| Formula | Symmetry | Theory | Density [g/cm³] | Energy above competing phases [meV/atom] | Cohesive energy [eV/atom] | States at Fermi level [per eV per atom] |
|---|---|---|---|---|---|---|
| Pd3Sb2Se2 | P-3m1 | r2SCAN | 8.26 | 75 | 3.57 | 0.38 |